- Mo on W's site beside O on Se's site in free-standing monolayer 2H-WSe2: r2SCAN+rVV10 (remark: not checked against measurements) binding energy (isolated defects minus complex) for neutral defects -0.06 eV
- coplanar C_S–V_S defect pair in 2D 2H-MoS2 (free-standing monolayer): HSE06 (remark: not checked against measurements) binding energy (isolated defects minus complex) for neutral defects -0.06 eV